{"compound": "diffusion of the Ni self-interstitial in bulk fluorite NiSi2", "method": "r²SCAN", "remark": "not checked against measurements; a path might leave an antisite behind", "migration energy [eV]": 1.69}
{"compound": "TiSi2", "space_group": "No. 70", "system": "vacancy-mediated Si self-diffusion, host-atom diffusion, axes chosen so that c > b > a", "method": "RPBE on r²SCAN geometries", "remark": "not checked against measurements; activation energies built on it missed their lab check", "migration barrier within the (001) plane [eV]": 0.43, "Em (3D), upper bound [eV]": 0.68}